Simulation summary

We ran r2SCAN meta-GGA on substitutional Li on the Ga site in wurtzite GaN in P63mc (remark: the spin is unsure; this charge state isn't settled) and found that its local moment on the Li atom (charge 0, in its PAW sphere) is 0.03 μB.
When substitutional Li on the Si site in 4H-SiC (substitutional site 2a, coordination number 4 with C ligands, mean bond length at the site 1.88 Å) is calculated with r2SCAN meta-GGA (remark: the spin is unsure), the local moment on the Li atom (charge -2, in its PAW sphere) is 0.03 μB.